Computed values

tetragonal ordered Cd₀.₅Zn₀.₅SnAs₂ [I4̄], neutral Sn_As, relative to the pure elements, supercell of 40 atoms by MACE-MPA-0 (machine-learned potential) => formation enthalpy 0.72 eV
Ba2Ca2SbBiS [I4mm], (100) surface, 10.4 Å film by rev-vdW-DF2 (remark: doubtful: it includes the strain energy of another functional's geometry) => γ_surf 0.63 J m⁻²
RbK3Na2Bi2 [P3m1], neutral K vacancy (next to 4 Bi, 3 K, 3 Na and 1 Rb), 32-atom cell, from the pure elements by MACE-MPA-0 (machine-learned potential) => formation enthalpy 0.58 eV
CrMnFeGa [F-43m], Cd substituting for Mn, 1 in 8 by PBEsol => mean density of states in a window of roughly ±0.4 eV centred on EF 1.010 states/eV per atom, spin polarization around the Fermi energy 13.90 %, total spin moment per cell 0.830 μ_B, largest on-site spin moment 0.314 μ_B
In₃Ti₄, (0001)-oriented slab, thickness ≈ 12 Å, indexed as {0001} in the underlying hexagonal cell, Zn substituted for the outermost In by PBEsol => vacuum work function 4.11 eV
tetragonal Ga₂Mg₄N [I4₁/amd], (110)-oriented surface, 7.5 Å thick layer by PBEsol (remark: doubtful) => mean density of states in a window of roughly ±0.2 eV centred on EF 0.432 states/eV per atom
tetragonal La-123 (Ba₂LaCu₃O₇) [P4mm], C_O (site 3 of 4), 1 out of 28 by r²SCAN => substitutional energy 6.87 eV
trigonal Ga₂Mn₂Se₅ [P3̄m1], ultrathin sheet, 1L by r2SCAN+rVV10 (remark: not the ground state) => cleavage energy Ecl 0.26 J m⁻²